PbSi5N8 [F-43m] / PBE+rVV10L / average electron effective mass 0.21 m_0
ordered Sn0.5Ge0.5Se, 2D form, +1% in-plane biaxial strain / PBEsol (remark: without LO-TO splitting) / highest optical phonon frequency at Γ 226 cm⁻¹
CoZnCr4O8 [F-43m] / LDA+U / max. atomic spin moment m_s 2.934 μ_B
PtNi3GeSi3 [Pm, monoclinic] / PET-OMat-S (machine-learned potential) (remark: without LO-TO splitting) / highest optical phonon frequency at Γ 406 cm⁻¹